{"compound": "tetragonal AgAl₂Cu₂Ni", "space_group": "P4mm, #99", "system": "1 + 1 superlattice", "method": "MACE-MPA-0 (machine-learned potential)", "formation enthalpy [eV atom⁻¹]": -0.24}
{"compound": "rhombohedral HfS₄Se₄Sn₃", "space_group": "R3̄m, #166", "system": "2 + 2 superlattice", "method": "GGA-PBEsol", "formation enthalpy [eV atom⁻¹]": -0.60}
{"compound": "trigonal Au₆MgSc", "space_group": "P3̄m1, #164", "system": "2 + 2 superlattice", "method": "r2SCAN meta-GGA", "formation enthalpy [eV atom⁻¹]": -0.51}
{"compound": "hexagonal ClLiNNb", "space_group": "P6̄m2, #187", "method": "GGA-PBEsol", "formation enthalpy [eV atom⁻¹]": -0.96}